{"compound": "Si₄O₅N₂/Si(001)", "system": "O atom (bonded to 2 Si at 1.59 to 1.66 Å with an angle of 149°; 2.7 Å from the defect's centre; 0.7 Å into the amorphous Si4O5N2 from the interface) at a regular Si-Si bond with added F (charge -1; 1.0 Å into the Si from the interface) in a stack", "method": "r²SCAN ΔSCF on HSE06 geometries", "remark": "atoms' shifts narrowly missed their lab check; one small model of the interface; atoms move off their sites; a bond of the stack has broken", "core-level shift (CLS) of O 1s from its mean binding energy inside the pristine (defect-free) amorphous Si₄O₅N₂ [eV]": -1.73}
{"compound": "HfO₂/SiO₂ on (001) Si₀.₇₅Ge₀.₂₅ coherently strained to silicon", "system": "O atom (bonded to 2 Si at 1.60 to 1.64 Å with an angle of 143°; 5.0 Å from the defect's centre; 1.1 Å into the amorphous SiO2 from the Si0.75Ge0.25/SiO2 interface at the channel's upper face) at a Si vacancy with added 3 H (charge -1; 3.2 Å into the Si0.75Ge0.25 from the Si0.75Ge0.25/SiO2 interface at the channel's upper face) in a stack", "method": "PBEsol ΔSCF on HSE06 geometries", "remark": "atoms' shifts narrowly missed their lab check; one small model of the interface; the alloy is an ordered stand-in", "defect-induced shift in the O 1s binding energy of the same atom [eV]": -0.19, "initial-state O 1s binding energy shift relative to the same atom in the defect-free structure [eV]": -0.23, "final-state contribution to the O 1s core-level shift relative to the same atom without the defect [eV]": 0.04}
{"compound": "amorphous oxide with a metal composition of In:Ga:Zn = 10:1:1", "system": "O atom (neighbours Zn at 2.12 Å (which has 5 O), In at 2.13 Å (6 O), In at 2.14 Å (6 O), In at 2.26 Å (4 O); 3.0 Å from the defect) at an O vacancy holding one H (charge -1; as H on metal; the missing O was bonded to 4 In; nearest metals In at 2.0 Å, In at 2.4 Å, Zn at 2.6 Å, In at 2.8 Å and In at 2.8 Å)", "method": "LAK ΔSCF on r²SCAN geometries", "remark": "not checked against measurements; a learned potential made the glass; it may ionize in a larger cell; metals trap two of the electrons, and in HSE06 such forms are almost never as stable as charge +1; includes a lasting rearrangement of the glass; without the cell's charged background, about 0.2 eV higher per unit of positive charge", "core-electron binding energy shift ΔCEBE of O 1s from the O mean in the defect-free film [eV]": 0.10}
{"compound": "nitrogen-containing SiO₂ on the ±(0001) surfaces of 4H-SiC", "system": "O atom (bonded to 3 Si at 1.75 to 1.76 Å; 4.2 Å from the defect's centre; 3.1 Å into the amorphous SiO2 from the interface at the Si face (0001) of 4H-SiC) at an O vacancy (charge +2; 5.4 Å into the amorphous SiO2 from the interface at the C face (000-1) of 4H-SiC) in a stack", "method": "r²SCAN ΔSCF on HSE06 geometries", "remark": "atoms' shifts narrowly missed their lab check; one small model of the interface; not converged with the cell's size", "core-level shift (CLS) of O 1s from its mean binding energy inside the pristine (defect-free) amorphous SiO₂ [eV]": 1.86}
{"compound": "Al₀.₂₅Ga₀.₇₅N(0001) with an overlayer of Al₂O₃", "system": "O atom (bonded to 3 Al at 1.79 to 1.83 Å; 3.2 Å from the defect's centre; 2.9 Å into the amorphous Al2O3 from the interface at the Ga face (0001) of Al0.25Ga0.75N) at a Ga dangling bond (backed by three N) with added F (charge 0; 0.2 Å into the Al0.25Ga0.75N from the interface at the Ga face (0001) of Al0.25Ga0.75N) in a stack", "method": "HSE06 ΔSCF", "remark": "atoms' shifts narrowly missed their lab check; one small model of the interface; the glass has partly ordered", "core-level shift (CLS) of O 1s from its mean binding energy inside the pristine (defect-free) amorphous Al₂O₃ [eV]": 0.03}
{"compound": "amorphous In-Zn-O with In:Zn = 2:1", "system": "hydroxyl's O at interstitial H (charge -1; with two electrons trapped on metals)", "method": "r²SCAN ΔSCF", "remark": "a learned potential made the glass; without the cell's charged background, about 0.2 eV higher per unit of positive charge; most sites may ionize in a larger cell; some sites aren't minima in HSE06; most sites include a lasting rearrangement of the glass; most sites are probably less stable than at charge +1", "mean core-level binding-energy shift ΔE_B of O 1s (3 sites bonded to 1 In and 1 Zn, zero at the O average of the defect-free film) [eV]": 0.85, "mean core-level binding-energy shift ΔE_B of O 1s (9 sites bonded to 1 In and 2 Zn, zero at the O average of the defect-free film) [eV]": 1.22}
{"compound": "α-cristobalite SiO2(101) with 2.4 OSiMe3 and 2.4 OH per nm²", "system": "O atom (in a molecule with no bond to the surface; bonded to C and Si; one of 3 alike) of intact adsorbed Si(nPr)(OMe)3, coverage 0.61 per nm²", "method": "PBEsol ΔSCF on r²SCAN+rVV10 geometries", "remark": "not checked against measurements; one of several forms of this termination", "core-level O 1s binding-energy shift (relative to O bonded to C and Si in gaseous Si(nPr)(OMe)3) [eV]": -0.46}
{"compound": "hydroxylated hexagonal La₂O₃(0001) surface at a coverage of 10.0 OH nm⁻²", "system": "surface O atom (bonded to H and 2 La, and to Al of the adsorbate; donating an H bond to O; 0.2 Å above the adsorbate-free surface's top heavy atom) beside the adsorbed product of the step O-H* + AlEt3 → O-AlEt2* + C2H6, coverage = 0.83/nm2", "method": "HSE06 ΔSCF on r²SCAN+rVV10 geometries", "remark": "its lab check passed, but had no case like this; one of several forms of this termination; the surface is metastable, as it has a lower form; the substrate's O line converged slowly; the product may have lower forms; a little less sure, as it converged slowly", "E_B(O 1s) − E_B(substrate O 1s) [eV]": 3.02}
{"compound": "HfSiO4", "space_group": "I41/amd", "system": "vacancy of Hf next to a vacancy of O, charge 0, atom: O with 1 O at 1.49 Å, 1 Si at 1.71 Å and 1 Hf at 2.37 Å, 2.3 Å from the defect", "method": "HSE06 ΔSCF on r²SCAN geometries", "remark": "such values missed their lab check", "ΔBE(O 1s) vs. defect-free bulk [eV]": 2.41}
{"compound": "amorphous In-Zn-O with In:Zn = 1:5", "system": "O atom (neighbours Zn at 1.88 Å (which has 3 O), Zn at 1.90 Å (4 O), Zn at 1.92 Å (4 O); 3.35 Å from the defect) at an O vacancy (charge 0; the missing O was bonded to 4 Zn; nearest metals Zn at 1.6 Å, Zn at 1.7 Å, Zn at 1.8 Å, Zn at 2.0 Å and Zn at 3.4 Å)", "method": "HSE06 ΔSCF on r²SCAN geometries", "remark": "not checked against measurements; a learned potential made the glass", "core-electron binding energy shift ΔCEBE of O 1s from the O mean in the defect-free film [eV]": -0.62}
{"compound": "InGaZnO₄ (amorphous, quench rate = 3 K/ps)", "system": "O atom (neighbours Ga at 1.83 Å (which has 4 O), Zn at 1.98 Å (5 O), Zn at 2.02 Å (4 O), In at 2.24 Å (6 O); 2.24 Å from the defect) at an O vacancy (charge +2; the missing O was bonded to 2 Ga and 2 Zn; nearest metals Ga at 2.1 Å, Zn at 2.2 Å, Zn at 2.3 Å, Ga at 2.4 Å and In at 3.4 Å)", "method": "LAK ΔSCF on r²SCAN geometries", "remark": "not checked against measurements; a learned potential made the glass; without the cell's charged background, about 0.2 eV higher per unit of positive charge", "core-electron binding energy shift ΔCEBE of O 1s from the O mean in the defect-free film [eV]": -0.03}
{"compound": "aminated (001) surface of monoclinic HfO₂ with 3.8 bridging NH₂ and 3.8 bridging OH groups per nm²", "system": "O atom (in CHO2; bonded to C, and to Hf of the surface) of reacted HCOOH (split into CHO2 (on Hf) and H (on N)), coverage = 0.95/nm2", "method": "PBEsol ΔSCF on r²SCAN+rVV10 geometries", "remark": "not checked against measurements; the surface is metastable, as it has a lower form; other products may be lower", "O 1s binding energy shift relative to O bonded to C in gas-phase HCOOH [eV]": -1.89}
{"compound": "bare Co(0001) surface", "system": "O atom (in C11H10Co2O5; bonded to C; O-C 1.18 Å) of the adsorbed product of the step CCTBA → CO* + C11H10Co2O5* (CCTBA dissociates at its Co-C bond), coverage = 1.19/nm2", "method": "r²SCAN ΔSCF on r²SCAN+rVV10 geometries", "remark": "not checked against measurements; the product may have lower forms", "ΔE_B(O 1s) + Φ(adsorbate-free surface), relative to gaseous Co2(CO)6(HC≡CtBu), O bonded to C [eV]": -3.26, "initial-state part of the O 1s shift (relative to O bonded to C in gaseous CCTBA, after adding the adsorbate-free surface's work function) [eV]": -0.44, "final-state (screening) part of the O 1s shift (relative to O bonded to C in gaseous CCTBA, after adding the adsorbate-free surface's work function) [eV]": -2.82}
{"compound": "amorphous Al₂O₃ with an amorphous ZrO₂ overlayer", "system": "O atom (bonded to 3 Zr at 2.02 to 2.65 Å; 5.3 Å from the defect's centre; 5.2 Å into the amorphous ZrO2 from the other interface) at an O vacancy (charge +2; 1.8 Å into the amorphous ZrO2 from the interface) in a stack", "method": "PBEsol ΔSCF on HSE06 geometries", "remark": "atoms' shifts narrowly missed their lab check; one small model of the interface; includes a wider rearrangement of the stack", "core-level shift (CLS) of O 1s from its mean binding energy inside the pristine (defect-free) amorphous ZrO₂ [eV]": 0.16, "initial-state O 1s CLS vs. the mean line of the defect-free a-ZrO₂ interior [eV]": 0.25, "final-state shift ΔE_FS(O 1s) vs. the mean line inside a-ZrO₂ without the defect [eV]": -0.09}
{"compound": "amorphous oxide with a metal composition of In:Ga:Zn = 2:3:1", "system": "hydroxyl's O at interstitial H (charge +1)", "method": "HSE06 ΔSCF on r²SCAN geometries", "remark": "a learned potential made the glass; without the cell's charged background, about 0.2 eV higher per unit of positive charge; some sites aren't minima in HSE06; some sites include a lasting rearrangement of the glass", "mean O 1s core-level binding-energy shift over 34 sites (relative to the O mean in the defect-free film) [eV]": 1.39, "shift in O 1s core-electron binding energy (ΔCEBE) from the O average of the film without defects, minimum of 34 sites [eV]": 0.89, "O 1s binding energy minus its mean over O atoms in the defect-free film, highest of 34 sites [eV]": 2.18, "mean O 1s core-level binding-energy shift over the 4 sites bonded to 2 Ga (relative to the O mean in the defect-free film) [eV]": 1.66, "mean core-level binding-energy shift ΔE_B of O 1s (3 sites bonded to 2 In and 1 Zn, zero at the O average of the defect-free film) [eV]": 1.24, "mean O 1s core-level binding-energy shift over the 6 sites bonded to 3 In (relative to the O mean in the defect-free film) [eV]": 1.34}
{"compound": "HfO₂/SiO₂ bilayer on (110) silicon", "system": "O atom (bonded to 3 Hf at 2.02 to 2.28 Å; 5.2 Å from the defect's centre; 3.2 Å into the amorphous HfO2 from the SiO2/HfO2 interface nearest the channel's lower face) at interstitial H (charge +1; 5.2 Å into the amorphous HfO2 from the SiO2/HfO2 interface nearest the channel's lower face) in a stack", "method": "PBEsol ΔSCF on HSE06 geometries", "remark": "atoms' shifts narrowly missed their lab check; one small model of the interface; includes a wider rearrangement of the stack; a final state kept from drawing electrons into an empty level", "defect-induced shift in the O 1s binding energy of the same atom [eV]": 1.35, "initial-state O 1s binding energy shift relative to the same atom in the defect-free structure [eV]": 1.37, "final-state contribution to the O 1s core-level shift relative to the same atom without the defect [eV]": -0.02}